Calculated properties

Calculations on MoNa3O3F3 [R3] with DFT-HSE06 yield a computed smallest direct gap of 5.748 eV. Calculations on Al2AgCuC2O2Cl8 [P1] (-1.5% uniaxial deformation along [010]) with DD-RSH-CAM yield a computed band gap of 8.32 eV. With DFT-PBEsol, we obtain for Ga3W [Pmm2] a Poisson's ratio (Hill average) of 0.339, a longitudinal speed of sound in a polycrystal of 4.498 km/s, a transverse speed of sound in a polycrystal of 2.223 km/s and an elastic Debye temperature of 299.3 K. Calculations on Ni2LiSi [Fm-3m] with DFT-PBEsol yield a phonon-limited resistivity at 300 K of 6.0 μΩ cm. Calculations on NiAgScMg [F-43m] with PET-OMat-S (machine-learned potential) yield a bulk modulus of 85 GPa. With PET-OMAD-S (machine-learned potential), we obtain for AlGa2PSb2 [Imm2] a volume of 25.6 Å³/atom. Calculations on Zn4Cs2Rb2AsP3 [Cm] with HLE16 yield a hole mass (harmonic mean over directions) of 0.276 m_e. Calculations on β-PbO2 (+1.5% uniaxial deformation along [100]) with DFT-r2SCAN yield an energy relative to the unstrained cell of 0.593 meV/atom and a uniaxial stress, positive in tension of 0.949 GPa. Calculations on P2SSe2 [Immm] with DFT-PBEsol (remark: doubtful) yield a density of states within about 0.4 eV of the Fermi level of 0.305 states/eV per atom. Calculations on PdMgSrGe2 [I-4m2] (strained +3% in shear between [100] and [001]) with PET-OMat-S (machine-learned potential) (remark: without LO-TO splitting) yield a highest zone-center phonon frequency of 271 cm-1. Calculations on TaP4 [C2/c] with PET-MAD-S 1.6 (machine-learned potential) yield a lowest optical phonon at the zone centre (negative if imaginary) of 119.1 cm⁻¹. With SOGGA, we obtain for Sn2SiGe3 [Cm] a density of states within about 0.2 eV of the Fermi level of 0.025 states/eV per atom. Calculations on AlGa2Sb3 [Cmc2_1] with BEEF-vdW (remark: doubtful: the gap is so narrow that the bands may be crossed or inverted) yield a computed band gap of 0.10 eV. With HSE12s, we obtain for SnTi2N [R3m] a density of states within about 0.2 eV of the Fermi level of 0.445 states/eV per atom and a mean Fermi velocity of 4.923 10⁵ m/s. With r²SCANh, we obtain for IrLa6O12 [R-3] (uniaxial ε_[0001] = +2.4%, ε_⊥ = 0) a computed band gap of 2.04 eV. With WC, we obtain for Ca2BaPSb [P4mm] a computed band gap of 1.53 eV.